{"compound": "the reaction Ir(C2H4)2(acac)* → Ir(C2H4)(acac)* + C2H4* on Ir(211) precovered with 7.7 CO per nm²", "system": "1.82 nm² cell, acac: acetylacetonate", "method": "rev-vdW-DF2", "remark": "this method missed its lab check on clean surfaces' barriers; DFT didn't follow the whole path", "E_a from the adsorbed reactant [eV]": 1.21, "TS energy vs. gas-phase reactant [eV]": 0.28}